[r2SCAN+rVV10] B on Te's site in free-standing monolayer 2H-MoTe2 (remark: a lower bound, as the guest's own compounds aren't counted; not checked against measurements): formation energy of the neutral defect (Mo-rich, B from α-B) = 2.15 eV, formation energy of the neutral defect (Te-rich, B from α-B) = 2.48 eV
[optB88-vdW//r2SCAN+rVV10] Cu2O(100) with 5.6 bridging OH per 100 Å² (model for the native oxide on copper), full inhibitor layer of acetylacetone (enol) (bound by Hacac + OH* → C5H7O2* + H2O), grafting density 2.8 molecules/nm², 1.43 nm² simulation cell (remark: r2SCAN+rVV10 missed its lab check on layers' densities and losses): reaction energy per molecule, averaged over the layer = -0.40 eV, re-adsorption reaction energy of the least strongly bound molecule = -0.53 eV